Calculated properties

CsSrIrH₆ (space group F4̄3m) by r2SCAN meta-GGA → static k value 12.3